Simulation summary

Within r2SCAN molecular dynamics, the recoil ejection of HfCl from the surface of m-HfO2(-111) bearing 2.3 nm⁻² terminal and 2.3 nm⁻² bridging OH, then dosed with 0.8 nm⁻² HCl (recoil group: whole HfCl, direction: outward normal, Hf-O bonds to surface: 6, depth of group's Hf below highest atom: 2.41 Å, cell: 1.31 nm², temperature: 0 K) (remark: not checked against measurements) is found to have an estimated asymptotic outward kinetic energy of HfClO(OH) for an initial recoil energy of 21.68 eV of 4.51 eV and an estimated asymptotic outward kinetic energy of HfClO(OH) for an initial recoil energy of 30.33 eV of 9.46 eV.